AuSnF (space group C2) was studied in r²SCAN (remark: metallic, and in good metals electrons carry most of the heat), where its B/G equals 3.08, its longitudinal sound velocity equals 2.97 km/s, its shear-wave speed c<sub>s</sub> equals 1.41 km/s, its average sound velocity equals 1.59 km/s, its θ<sub>D</sub> equals 176 K and its theoretical minimum κ<sub>L</sub> equals 0.44 W m-1 K-1. Within r²SCAN, hcp Cd (space group P6<sub>3</sub>/mmc) is found to have a CIE 1976 lightness of 93, an a* (CIELAB colour) of -3, a color parameter b* of -2 and a metric chroma C*<sub>ab</sub> of 3.